Calculated properties

Q: What does r2SCAN meta-GGA give for 6H-BaTcO₃ (No. 194)?
A: The mean Bader basin volume (Ba) is 21.4 Å³, the mean Bader basin volume (Tc) is 10.2 Å³ and the mean Bader basin volume (O) is 12.0 Å³.

Q: What does r2SCAN meta-GGA give for SrPt₃Au₂ (No. 191)?
A: The mean Bader basin volume (Sr) is 17.6 Å³, the mean Bader basin volume (Pt) is 20.6 Å³ and the mean Bader basin volume (Au) is 19.2 Å³.

Task: estimate the r2SCAN meta-GGA result for SrRuO₄ (No. 141).
Answer: mean Bader basin volume (Sr) 16.5 Å³, mean Bader basin volume (Ru) 12.7 Å³ and mean Bader basin volume (O) 17.6 Å³

Q: What does r2SCAN meta-GGA give for HfFeGa₂ (No. 62)?
A: The mean Bader basin volume (Hf) is 14.9 Å³, the mean Bader basin volume (Fe) is 13.5 Å³ and the mean Bader basin volume (Ga) is 16.6 Å³.

Q: What does r2SCAN meta-GGA give for KPtAgH₆ (No. 149)?
A: The mean Bader basin volume (K) is 22.7 Å³, the mean Bader basin volume (Pt) is 21.8 Å³, the mean Bader basin volume (Ag) is 22.6 Å³ and the mean Bader basin volume (H) is 8.5 Å³.

Q: What does r2SCAN meta-GGA give for Pt₃B (No. 182)?
A: The mean Bader basin volume (Pt) is 16.5 Å³ and the mean Bader basin volume (B) is 5.2 Å³.

Task: estimate the r2SCAN meta-GGA result for SrMg₁₁Pd (No. 12).
Answer: mean Bader basin volume (Sr) 22.4 Å³, mean Bader basin volume (Mg) 16.3 Å³ and mean Bader basin volume (Pd) 70.6 Å³

Q: What does r2SCAN meta-GGA give for ScPt2Zn (I4/mmm)?
A: The mean Bader basin volume (Sc) is 9.3 Å³, the mean Bader basin volume (Pt) is 20.6 Å³ and the mean Bader basin volume (Zn) is 11.9 Å³.

Q: What does r2SCAN meta-GGA give for YPSe (Pnma)?
A: The mean Bader basin volume (Y) is 14.4 Å³, the mean Bader basin volume (P) is 21.2 Å³ and the mean Bader basin volume (Se) is 27.9 Å³.

Task: estimate the r2SCAN+rVV10 result for BiSnSe₃ (No. 11).
Answer: mean Bader basin volume (Bi) 24.4 Å³, mean Bader basin volume (Sn) 19.7 Å³ and mean Bader basin volume (Se) 33.0 Å³

Task: estimate the r2SCAN+rVV10 result for C₁₀H₁₀N₄PtS₄ (No. 2).
Answer: mean Bader basin volume (Pt) 19.1 Å³, mean Bader basin volume (C) 8.8 Å³, mean Bader basin volume (N) 17.5 Å³, mean Bader basin volume (H) 6.6 Å³ and mean Bader basin volume (S) 24.8 Å³

Q: What does r2SCAN meta-GGA give for MnRuRh₄ (No. 123)?
A: The mean Bader basin volume (Mn) is 10.2 Å³, the mean Bader basin volume (Ru) is 13.4 Å³ and the mean Bader basin volume (Rh) is 14.5 Å³.

Task: estimate the r2SCAN+rVV10 result for SbSe₂ (No. 12).
Answer: mean Bader basin volume (Sb) 24.5 Å³ and mean Bader basin volume (Se) 28.9 Å³

Task: estimate the r2SCAN meta-GGA result for TiCu₄Zn (No. 216).
Answer: mean Bader basin volume (Ti) 10.9 Å³, mean Bader basin volume (Cu) 12.9 Å³ and mean Bader basin volume (Zn) 14.2 Å³

Q: What does r2SCAN meta-GGA give for K₂Hg₂TeO₆ (No. 12)?
A: The mean Bader basin volume (K) is 19.3 Å³, the mean Bader basin volume (Hg) is 19.5 Å³, the mean Bader basin volume (Te) is 8.9 Å³ and the mean Bader basin volume (O) is 14.8 Å³.

Q: What does r2SCAN+U give for MgCr3O(PO4)3 (P21/m)?
A: The mean Bader basin volume (Mg) is 5.9 Å³, the mean Bader basin volume (Cr) is 8.1 Å³, the mean Bader basin volume (P) is 2.8 Å³ and the mean Bader basin volume (O) is 14.6 Å³.

Task: estimate the r2SCAN meta-GGA result for Pt₁₂GaSn₃ (No. 123).
Answer: mean Bader basin volume (Pt) 17.0 Å³, mean Bader basin volume (Ga) 10.4 Å³ and mean Bader basin volume (Sn) 13.4 Å³

Task: estimate the r2SCAN meta-GGA result for MnRh₃Ga₄ (No. 123).
Answer: mean Bader basin volume (Mn) 12.8 Å³, mean Bader basin volume (Rh) 16.3 Å³ and mean Bader basin volume (Ga) 11.9 Å³

Q: What does r2SCAN meta-GGA give for ScTiCu₄GaAl (No. 123)?
A: The mean Bader basin volume (Sc) is 10.3 Å³, the mean Bader basin volume (Ti) is 10.1 Å³, the mean Bader basin volume (Cu) is 16.3 Å³, the mean Bader basin volume (Ga) is 16.4 Å³ and the mean Bader basin volume (Al) is 8.9 Å³.

Q: What does r2SCAN meta-GGA give for La₂Pt₃Zn (No. 69)?
A: The mean Bader basin volume (La) is 21.0 Å³, the mean Bader basin volume (Pt) is 25.9 Å³ and the mean Bader basin volume (Zn) is 15.9 Å³.

Task: estimate the r2SCAN meta-GGA result for SrScNpO₆ (No. 163).
Answer: mean Bader basin volume (Sr) 18.0 Å³, mean Bader basin volume (Sc) 8.6 Å³, mean Bader basin volume (Np) 13.3 Å³ and mean Bader basin volume (O) 16.3 Å³

Task: estimate the r2SCAN+rVV10 result for Ca5Sn2As6 (Pbam).
Answer: mean Bader basin volume (Ca) 14.4 Å³, mean Bader basin volume (Sn) 23.2 Å³ and mean Bader basin volume (As) 35.3 Å³

Task: estimate the r2SCAN meta-GGA result for Gd2Rh5B4 (Fmmm).
Answer: mean Bader basin volume (Gd) 16.5 Å³, mean Bader basin volume (Rh) 16.4 Å³ and mean Bader basin volume (B) 8.7 Å³

Task: estimate the r2SCAN meta-GGA result for Ti₄FeRu (No. 38).
Answer: mean Bader basin volume (Ti) 12.0 Å³, mean Bader basin volume (Fe) 18.4 Å³ and mean Bader basin volume (Ru) 22.4 Å³